First-principles data

When K3GdBr3Cl3 (R3) is calculated with r2SCAN+rVV10, the hole mass (in the ab plane) is 5.9 m_e and the hole mass (along c) is 41 m_e.
When MnAcO2S (Cmcm, orthorhombic) is calculated with r2SCAN, the hole mass (along c) is 1.8 m_e, the hole mass (along b) is 3.0 m_e and the hole mass (along a) is 12 m_e.
We ran r2SCAN+rVV10 on Na2Sm2PaS6 (C2/m) and found that its hole mass (at 7° from a) is 15 m_e and its hole mass (along b) is 26 m_e.
When MgCO3 (Pnma, orthorhombic) is calculated with r2SCAN, the hole mass (along b) is 2.7 m_e, the hole mass (along c) is 9.1 m_e and the hole mass (along a) is 11 m_e.
When SrSnF6 (R-3m) is calculated with r2SCAN, the hole mass (in the ab plane) is 2.0 m_e and the hole mass (along c) is 13 m_e.
When Sb2S3 (P21/c, monoclinic) is calculated with r2SCAN+rVV10, the hole mass (at 21° from [10−1]) is 0.54 m_e, the hole mass (along b) is 1.4 m_e and the hole mass (at 34° from [101]) is 2.5 m_e.
We ran r2SCAN on GaGdF6 (R-3, rhombohedral) and found that its hole mass (in the ab plane) is 7.9 m_e and its hole mass (along c) is 5.9 m_e.
When C34H20CaO8 (P-1, triclinic) is calculated with r2SCAN+rVV10, the hole mass (at 2° from a) is 5.1 m_e and the hole mass (at 8° from c) is 48 m_e.
We ran r2SCAN on Sc3NaCs2F12 (R-3m, rhombohedral) and found that its hole mass (in the ab plane) is 20 m_e and its hole mass (along c) is 4.4 m_e.
We ran r2SCAN on Ba2Sb2O5 (Pnma, orthorhombic) and found that its hole mass (along c) is 0.66 m_e, its hole mass (along b) is 4.0 m_e and its hole mass (along a) is 34 m_e.
When PuYSr2O6 (P21/c, monoclinic) is calculated with r2SCAN, the hole mass (along c) is 3.7 m_e and the hole mass (along b) is 5.7 m_e.
We ran r2SCAN on LiFePuO6 (P42nm) and found that its hole mass (in the ab plane) is 16 m_e and its hole mass (along c) is 16 m_e.
We ran r2SCAN+rVV10 on C16H12CuN8 (C2/c, monoclinic) and found that its hole mass (at 8° from the normal to the bc plane) is 7.8 m_e.
In experiments on CuGe2P3 (F-43m), the hole mass is 0.56 m_e (optical effective mass, p-type, Hall and infrared reflectivity). When CuGe2P3 (Cc) is calculated with r2SCAN, the hole mass (at 3° from the normal to the ab plane) is 0.096 m_e, the hole mass (along b) is 1.0 m_e and the hole mass (at 3° from a) is 1.2 m_e.
When TiS2I2 (C2/m) is calculated with r2SCAN+rVV10, the hole mass (at 15° from [101]) is 1.2 m_e, the hole mass (at 13° from [10−1]) is 2.3 m_e and the hole mass (along b) is 5.7 m_e.
When VSnMnCl6 (P-31c, trigonal) is calculated with r2SCAN+U+rVV10, the hole mass (in the ab plane) is 9.5 m_e and the hole mass (along c) is 37 m_e.